DFT results

## delta-tungsten mononitride, +0.75% uniaxial deformation along [11-20]
MACE-MPA-0 (machine-learned potential) results
remark: without LO-TO splitting
highest phonon wavenumber at q = 0 (without LO–TO splitting): 574 cm⁻¹

## MnFe6Pd (P4/mmm)
MACE-MPA-0 (machine-learned potential) results
remark: without LO-TO splitting
highest phonon wavenumber at q = 0 (without LO–TO splitting): 259 cm⁻¹

## PdNi3Si4 (Pm, #6)
GFN1-xTB (tight binding) results
remark: doubtful: it relaxed to a cell whose proportions differ from the given one's by over 8%; without LO-TO splitting
highest phonon wavenumber at q = 0 (without LO–TO splitting): 322 cm⁻¹

## WMoS2Te2 (P-6m2, #187), shear strain of +0.75% between the [11-20] and [0001] directions
r2SCAN+rVV10 results
remark: without LO-TO splitting
highest phonon wavenumber at q = 0 (without LO–TO splitting): 413 cm⁻¹

## ScNbC2 (P4/mmm, #123)
MACE-MPA-0 (machine-learned potential) results
remark: without LO-TO splitting
highest phonon wavenumber at q = 0 (without LO–TO splitting): 623 cm⁻¹

## HfWO5 (Pmn2_1, #31)
SevenNet-l3i5 (machine-learned potential) results
remark: without LO-TO splitting
highest phonon wavenumber at q = 0 (without LO–TO splitting): 883 cm⁻¹

## zinc-blende Sn0.5Ge0.5, ε_biax = +3% in the (001) plane, all other strains zero
RPBE results
remark: without LO-TO splitting
highest phonon wavenumber at q = 0 (without LO–TO splitting): 196 cm⁻¹

## ordered Hf0.25Zr0.75O2 (C222, #21)
MACE-MPA-0+D3(BJ) (machine-learned potential) results
remark: without LO-TO splitting
highest phonon wavenumber at q = 0 (without LO–TO splitting): 705 cm⁻¹

## SrAl4 (I4/mmm, #139)
AM05 results
remark: without LO-TO splitting
highest phonon wavenumber at q = 0 (without LO–TO splitting): 383 cm⁻¹

## ordered GeS0.5Se0.5, isolated sheet
SevenNet-l3i5 (machine-learned potential) results
remark: without LO-TO splitting
highest phonon wavenumber at q = 0 (without LO–TO splitting): 264 cm⁻¹

## TaAlCo4 (F-43m, #216)
MACE-MPA-0 (machine-learned potential) results
remark: without LO-TO splitting
highest phonon wavenumber at q = 0 (without LO–TO splitting): 364 cm⁻¹

## ordered Sc0.5Ga0.5N (P3m1, #156)
DFT (PBEsol) results
remark: without LO-TO splitting
highest phonon wavenumber at q = 0 (without LO–TO splitting): 617 cm⁻¹